{"formula": "BaCaMgTe3", "sg": "Cmcm", "case": "-1.5% biaxial strain in the (100) plane", "xc": "PBEsol", "strain energy [meV/atom]": 2.164, "average in-plane normal stress (+ tensile, − compressive) [GPa]": -0.715}
{"formula": "CdI2-type SiS₂", "case": "uniaxial [112̄0] strain of +1%, laterally clamped", "xc": "r2SCAN+D3(BJ)", "strain energy [meV/atom]": 1.139, "uniaxial stress σ (positive in tension) [GPa]": 2.089}
{"formula": "Ca₂NI", "sg": "P6₃/mmc", "case": "ε_biax = +3% in the (101̄0) plane", "xc": "PBEsol", "strain energy [meV/atom]": 13.35, "average in-plane normal stress (+ tensile, − compressive) [GPa]": 3.070}
{"formula": "NbPt", "sg": "Amm2", "case": "uniaxial strain ε = -0.5% along [001]", "xc": "PET-MAD-S 1.6 (machine-learned potential)", "strain energy [meV/atom]": 0.230, "uniaxial stress σ (positive in tension) [GPa]": -0.827}
{"formula": "GaAl₃PAs₃", "sg": "Cm", "case": "ε_biax = -1.5% in the (010) plane", "xc": "r2SCAN+D3(BJ)", "strain energy [meV/atom]": 5.355, "average in-plane normal stress (+ tensile, − compressive) [GPa]": -2.636}
{"formula": "CoAs2", "sg": "P21/c", "case": "-0.5% uniaxial strain along [010]", "xc": "PET-OMat-S (machine-learned potential)", "strain energy [meV/atom]": 0.353, "uniaxial stress σ (positive in tension) [GPa]": -1.372}
{"formula": "K2AgSbO4", "sg": "I-4", "case": "+2% biaxial strain in the (001) plane, other dimensions held", "xc": "r2SCAN+SOC", "strain energy [meV/atom]": 4.964, "average in-plane normal stress (+ tensile, − compressive) [GPa]": 2.074}
{"formula": "Zr₂N₂O", "sg": "I4/mmm", "case": "ε_biax = +0.8% in the (001) plane", "xc": "r²SCAN", "strain energy [meV/atom]": 1.339, "average in-plane normal stress (+ tensile, − compressive) [GPa]": 1.651}
{"formula": "Cd₃ZnSe₃Te", "sg": "Cm", "case": "uniaxial [100] strain of +1.5%, laterally clamped", "xc": "MACE-MPA-0 (machine-learned potential)", "strain energy [meV/atom]": 1.383, "uniaxial stress σ (positive in tension) [GPa]": 0.976}
{"formula": "zinc-blende HgSe", "case": "ε_biax = +2% in the (110) plane, all other strains zero", "xc": "BEEF-vdW", "strain energy [meV/atom]": 6.205, "average in-plane normal stress (+ tensile, − compressive) [GPa]": 1.506}
{"formula": "Al₂CO", "sg": "P4̄m2", "case": "ε_biax = -1% in the (001) plane", "xc": "PET-OMAD-S (machine-learned potential)", "strain energy [meV/atom]": 0.874, "average in-plane normal stress (+ tensile, − compressive) [GPa]": -1.398}
{"formula": "2H-WSe2", "sg": "P63/mmc", "case": "+3% biaxial strain in the (0001) plane", "xc": "optB88-vdW", "strain energy [meV/atom]": 24.29, "average in-plane normal stress (+ tensile, − compressive) [GPa]": 5.772}
{"formula": "CaFe2Si2", "sg": "I4/mmm", "case": "-2% uniaxial strain along [100]", "xc": "PET-OMat-S (machine-learned potential)", "strain energy [meV/atom]": 2.785, "uniaxial stress σ (positive in tension) [GPa]": -2.691}
{"formula": "GeSi7", "sg": "P3m1", "case": "-1.5% biaxial strain in the (10-10) plane", "xc": "Tersoff (force field)", "strain energy [meV/atom]": 5.524, "average in-plane normal stress (+ tensile, − compressive) [GPa]": -2.945}
{"formula": "Hf₂V₃Co", "sg": "R3̄m", "case": "uniaxial strain ε = -1% along [112̄0]", "xc": "SevenNet-0 (machine-learned potential)", "strain energy [meV/atom]": 0.330, "uniaxial stress σ (positive in tension) [GPa]": -0.658}
{"formula": "BaCdOSe", "sg": "P63mc", "case": "+1.5% biaxial strain in the (0001) plane, other dimensions held", "xc": "r²SCAN", "strain energy [meV/atom]": 4.641, "average in-plane normal stress (+ tensile, − compressive) [GPa]": 1.869}
{"formula": "Ba₂Y₂LiAg₃", "sg": "I4mm", "case": "uniaxial strain ε = -0.5% along [001]", "xc": "MACE-MPA-0 (machine-learned potential)", "strain energy [meV/atom]": 0.100, "uniaxial stress σ (positive in tension) [GPa]": -0.225}
{"formula": "chalcostibite CuSbS2", "sg": "Pnma", "case": "+3.6% uniaxial strain along [100], other dimensions held", "xc": "r2SCAN+D3(BJ)", "strain energy [meV/atom]": 9.075, "uniaxial stress σ (positive in tension) [GPa]": 3.831}
{"formula": "Mg2Cd2Hg2TeS5", "sg": "C2", "case": "-3% uniaxial strain along [010]", "xc": "r²SCAN", "strain energy [meV/atom]": 1.629, "uniaxial stress σ (positive in tension) [GPa]": -0.628}
{"formula": "Na₄AuIBrCl", "sg": "P2/m", "case": "uniaxial strain ε = -1.6% along [001]", "xc": "MACE-MPA-0 (machine-learned potential)", "strain energy [meV/atom]": 0.496, "uniaxial stress σ (positive in tension) [GPa]": -0.346}
{"formula": "CsRbSbF₅", "sg": "Amm2", "case": "ε_biax = -0.8% in the (100) plane", "xc": "PBEsol", "strain energy [meV/atom]": 0.199, "average in-plane normal stress (+ tensile, − compressive) [GPa]": -0.199}
{"formula": "MgCd₂SeSTe", "sg": "Cm", "case": "ε_biax = +2% in the (001) plane", "xc": "PBEsol", "strain energy [meV/atom]": 3.817, "average in-plane normal stress (+ tensile, − compressive) [GPa]": 1.071}
{"formula": "spinel CdIn2O4", "sg": "Fd-3m", "case": "-1.2% biaxial strain in the (111) plane", "xc": "MACE-MPA-0 (machine-learned potential)", "strain energy [meV/atom]": 2.889, "average in-plane normal stress (+ tensile, − compressive) [GPa]": -2.714}
{"formula": "InN", "sg": "F4̄3m", "case": "uniaxial strain ε = +2% along [110]", "xc": "PBEsol", "strain energy [meV/atom]": 2.524, "uniaxial stress σ (positive in tension) [GPa]": 2.766}
{"formula": "Mg₃Hf₂TiIr₃Ga₃", "sg": "Imm2", "case": "ε_biax = +3.6% in the (001) plane", "xc": "vdW-DF2", "strain energy [meV/atom]": 4.571, "average in-plane normal stress (+ tensile, − compressive) [GPa]": 1.511}
{"formula": "GeSi₂", "sg": "P3m1", "case": "uniaxial strain ε = +2.4% along [0001]", "xc": "PBEsol", "strain energy [meV/atom]": 6.129, "uniaxial stress σ (positive in tension) [GPa]": 3.914}
{"formula": "Cd₃Hg₃Se₅Te", "sg": "P3m1", "case": "ε_biax = -1.5% in the (101̄0) plane, all other strains zero", "xc": "N12", "strain energy [meV/atom]": 5.038, "average in-plane normal stress (+ tensile, − compressive) [GPa]": -1.642}
{"formula": "KCuH₂", "sg": "C2/m", "case": "uniaxial strain ε = +3% along [001]", "xc": "r²SCAN", "strain energy [meV/atom]": 1.663, "uniaxial stress σ (positive in tension) [GPa]": 1.113}
{"formula": "Al₃NPAs", "sg": "Imm2", "case": "uniaxial strain ε = -0.5% along [010]", "xc": "vdW-DF-C09", "strain energy [meV/atom]": 0.182, "uniaxial stress σ (positive in tension) [GPa]": -0.674}
{"formula": "Sr2AsI", "sg": "R-3m", "case": "+1.5% uniaxial strain along [1-100]", "xc": "CHGNet 0.3.0+D3(BJ) (machine-learned potential)", "strain energy [meV/atom]": 0.439, "uniaxial stress σ (positive in tension) [GPa]": 0.278}
{"formula": "InSb", "case": "uniaxial strain ε = +2% along [110]", "xc": "HSE06", "strain energy [meV/atom]": 3.690}
{"formula": "GaAlAsSb", "sg": "Pmm2", "case": "-0.5% biaxial strain in the (001) plane", "xc": "PBEsol", "strain energy [meV/atom]": 0.420, "average in-plane normal stress (+ tensile, − compressive) [GPa]": -0.478}